Computed values

According to v2-sregTM, palladium gold antimonide (Pd5Au2Sb) [I4/mmm] has a density of electronic states g(E) within roughly 0.2 eV on either side of the Fermi level of 0.427 states/eV per atom.
At the DFT-r2SCAN level, a (10-11)-oriented surface of Fe-Ir compound Fe2Ir3 [R-3m] (4.6 Å film) shows a density of electronic states g(E) within roughly 0.2 eV on either side of the Fermi level of 1.035 states/eV per atom, a spin polarization near EF of -5.95 % and a largest on-site spin moment of 3.328 Bohr magnetons.
At the DFT-r2SCAN level, a (11-20) film of BaAuSn (about 12 Å thick, with Ge for the outermost Sn) shows a density of electronic states g(E) within roughly 0.2 eV on either side of the Fermi level of 0.591 states/eV per atom.
According to DFT-PBEsol, the (100) Ge1 In4 S3 surface [Pmmn] (8.3 Å film) has a density of electronic states g(E) within roughly 0.2 eV on either side of the Fermi level of 0.505 states/eV per atom.
According to r2SCAN+rVV10, the Zr-Pd-Cu compound ZrPd2Cu [I4/mmm] has a density of electronic states g(E) within roughly 0.2 eV on either side of the Fermi level of 0.378 states/eV per atom and an average Fermi velocity of 5.363 10⁵ m/s.
According to DFT (LDA), the (10-10) surface of NiRhF6 [R-3] (5.7 Å film) has a density of electronic states g(E) within roughly 0.2 eV on either side of the Fermi level of 0.825 states/eV per atom, a spin polarization near EF of -77.44 % and a largest on-site spin moment of 1.712 Bohr magnetons.
At the MVS level, a (100) thin film of Y-Pd-Au compound YPd2Au8 (about 7 Å thick (on the ordered crystal's own axes), with Cu for the outermost Au) (remark: doubtful) shows a density of electronic states g(E) within roughly 0.2 eV on either side of the Fermi level of 0.406 states/eV per atom.
According to DFT (LDA), the Co-Cu-Al compound Co3CuAl4 [P4/mmm] has a density of electronic states g(E) within roughly 0.2 eV on either side of the Fermi level of 0.384 states/eV per atom.
At the r2SCAN+rVV10 level, a (10-10)-oriented surface of molybdenum nickel arsenide (MoNiAs) [P-62m] (20.6 Å film) shows a density of electronic states g(E) within roughly 0.2 eV on either side of the Fermi level of 0.708 states/eV per atom.
At the r2SCAN+SOC level, the (11-20) surface of VMo2C2 [R-3m] (5.9 Å film) shows a density of electronic states g(E) within roughly 0.2 eV on either side of the Fermi level of 0.715 states/eV per atom.
At the DFT-r2SCAN level, the (001) ordered Ba0.5Sr0.5 surface [Fd-3m] (9.6 Å film) (remark: doubtful) shows a density of electronic states g(E) within roughly 0.2 eV on either side of the Fermi level of 1.447 states/eV per atom.
At the DFT-PBEsol level, a (110)-oriented surface of V-W-Fe compound VWFe2 [P4/mmm] (5.8 Å film) (remark: doubtful) shows a density of electronic states g(E) within roughly 0.2 eV on either side of the Fermi level of 1.124 states/eV per atom and a largest on-site spin moment of 0.774 Bohr magnetons.
According to r2SCAN-L, magnesium chromium oxide (MgCrO3) [R-3] has a density of electronic states g(E) within roughly 0.2 eV on either side of the Fermi level of 0.567 states/eV per atom, a spin polarization near EF of 100 % and a largest on-site spin moment of 2.034 Bohr magnetons.
According to rVV10, a (100) thin film of Mg-La-Y compound MgLaY (about 8 Å thick, with In for the outermost Mg) has a density of electronic states g(E) within roughly 0.2 eV on either side of the Fermi level of 1.795 states/eV per atom.
At the mBEEF level, a (001)-oriented surface of V-Rh compound VRh [P2/m] (19.5 Å film) shows a density of electronic states g(E) within roughly 0.2 eV on either side of the Fermi level of 0.870 states/eV per atom.
At the DFT (LDA) level, a (101)-oriented surface of Ag-Cu compound AgCu3 [P4/nmm] (8.0 Å film) shows a density of electronic states g(E) within roughly 0.2 eV on either side of the Fermi level of 0.327 states/eV per atom.